Calculated properties

sodium erbium chloride (NaErCl4) (P2/c, No. 13), element: Na, temperature: 600, vacancies: 2 / PET-OMat corrected by r2SCAN+rVV10, by classical dynamics (remark: an upper limit) / log10 of the Na tracer diffusion coefficient (or its upper bound) at 600 K with 2% Na vacancies, from MD with a DFT-corrected potential: -7.36 cm²/s / log Na-ion conductivity (or upper bound) at 600 K with 2% Na vacancies: -2.72 log₁₀ of S/cm